Calculations on the (10-11) Au<sub>2</sub>Pd surface [No. 166] (thickness t = 3.7 Å) with r²SCAN yield a calculated band gap E<sub>g</sub> of 0.00 eV.

Calculations on the (010) ordered In<sub>0.25</sub>Al<sub>0.75</sub>P<sub>0.75</sub>As<sub>0.25</sub> surface [No. 8] (thickness t = 7.9 Å) with GGA-PBEsol yield a calculated band gap E<sub>g</sub> of 1.28 eV.